zinc blende AlN (110) surface, 15.6 Å film by PBE0@PBE → VBM depth below vacuum 7.0 eV [experiment: AlN (P63mc): ionisation energy 9.5 eV (air-exposed epitaxial film, unchanged after sputter and anneal, synchrotron ARUPS)]
Ag, (0001)-cut slab, about 12 Å thick by PBE → lattice parameter a 2.917 Å, mean distance to the closest neighbouring atom 2.917 Å, thickness excluding van der Waals radii 9.648 Å